Computed values

We ran HSE06 on Ce on W's site in WO3 (space group P21/c) and found that its minimum Ce–O interatomic distance in charge state +2 is 2.05 Å, its cerium displacement from the lattice site in the +2 charge state is 0.07 Å, its minimum Ce–O interatomic distance in charge state 0 is 2.04 Å, its cerium displacement from the lattice site in the 0 charge state is 0.14 Å, its minimum Ce–O interatomic distance in charge state -2 is 2.04 Å and its cerium displacement from the lattice site in the -2 charge state is 0.11 Å.
We ran r²SCAN+rVV10 on a freestanding (001)-oriented rutile TiO₂ (P42/mnm) film 10 cation layers thick (2×2 cell, with 2 × (3 O replaced by 2 N) on each face per 84 Å² cell) (remark: not checked against measurements) and found that its separation of cation layers 1 and 2 (layer 1 at the face with the higher vacuum level) is 1.710 Å, its separation of cation layers 2 and 3 (layer 1 at the face with the higher vacuum level) is 1.295 Å, its separation of cation layers 3 and 4 (layer 1 at the face with the higher vacuum level) is 1.613 Å, its separation of cation layers 4 and 5 (layer 1 at the face with the higher vacuum level) is 1.383 Å, its separation of cation layers 5 and 6 (layer 1 at the face with the higher vacuum level) is 1.541 Å and its separation of cation layers 6 and 7 (layer 1 at the face with the higher vacuum level) is 1.464 Å.